crystal	case	method	remark	Hf 4f7/2 core-electron binding energy (CEBE) from the adsorbate-free substrate's vacuum level on a scale anchored to one measured line [eV]
amorphous HfO2 bearing 6.7 OH groups per square nanometer	surface Hf atom (bonded to 6 O, and to 2 O of the adsorbate; 3.1 Å below the adsorbate-free surface's top heavy atom) beside reacted CF3COOH (split into C2F3O2 (on Hf) and H (on O)), θ = 0.84 nm⁻²	HSE06 ΔSCF on r2SCAN+rVV10 geometries	its lab check passed, but had no case like this; one small patch, and a learned potential made the glass; its calibration, in a metal, may not carry over; other products may be lower; less sure for a transition metal in a compound	21.02